First-principles data

optB86b-vdW run on 3-layer WS₂ slab with the stacking sequence AbA-BaB-AbA, site letters run upward through the stack, cations lowercase and anions uppercase (remark: not checked against measurements) finished: difference in mean electrostatic potential at the atomic sites (layer 2 minus layer 1, counted from the bottom) = 7.0 mV, difference in mean electrostatic potential at the atomic sites (layer 3 minus layer 2, counted from the bottom) = -7.0 mV
HSE06 on r²SCAN+rVV10 geometries run on a 3-layer stack of BN in Ab Bc Ab stacking, sites lettered from the bottom, anions in capitals (remark: not checked against measurements) finished: difference in mean electrostatic potential at the atomic sites (layer 2 minus layer 1, counted from the bottom) = 127.7 mV, difference in mean electrostatic potential at the atomic sites (layer 3 minus layer 2, counted from the bottom) = -127.7 mV
rev-vdW-DF2 run on 4-layer stack of H-MoTe2 in AbA BcB CbC BcB stacking, site letters run upward through the stack, cations lowercase and anions uppercase (remark: not checked against measurements) finished: difference in mean electrostatic potential at the atomic sites (layer 2 minus layer 1, counted from the bottom) = -45.5 mV, difference in mean electrostatic potential at the atomic sites (layer 3 minus layer 2, counted from the bottom) = -1.8 mV, difference in mean electrostatic potential at the atomic sites (layer 4 minus layer 3, counted from the bottom) = -9.7 mV
r²SCAN+rVV10 run on MoS₂ multilayer (N = 4) with the atomic-plane sequence AbA CaC AbA BcB, site letters run upward through the stack, cations lowercase and anions uppercase (remark: not checked against measurements) finished: difference in mean electrostatic potential at the atomic sites (layer 2 minus layer 1, counted from the bottom) = 61.5 mV, interlayer electron transfer from layer 1 up to layer 2 = -1.80 ×10¹² cm⁻², difference in mean electrostatic potential at the atomic sites (layer 3 minus layer 2, counted from the bottom) = -55.2 mV, interlayer electron transfer from layer 2 up to layer 3 = 1.78 ×10¹² cm⁻², difference in mean electrostatic potential at the atomic sites (layer 4 minus layer 3, counted from the bottom) = -62.1 mV, interlayer electron transfer from layer 3 up to layer 4 = 1.77 ×10¹² cm⁻²